YB$_{4}$ in P4/mbm, bromine at the boron position (BrB) (site 2 of 3), 3.12% Br / r2SCAN / cell length a 7.205 Å / c-axis lattice parameter 4.089 Å / ⟨d⟩ from the doped site to its 3 NNs 2.088 Å / change in average atomic volume 4.658 %
Pd$_{3}$Ir in I4/mmm, neutral palladium-on-iridium antisite defect (PdIr), 32-atom cell / PBEsol / density of states within about 0.4 eV of the Fermi energy 1.461 states/eV per atom
Sn$_{3}$Ge$_{2}$S$_{5}$Se$_{5}$ in Cm, free-standing 2D crystal, 2 layers / PBEsol+D3(BJ) (remark: doubtful) / CBM depth below vacuum 5.27 eV
Ni$_{4}$RhNb in F$\bar{4}$3m, iron at the rhodium position (FeRh), 1 in 4 / r2SCAN (remark: doubtful: the cells may be in different spin or electronic states, so their differences needn't come from the stated change) / density of states within about 0.4 eV of the Fermi energy 0.859 states/eV per atom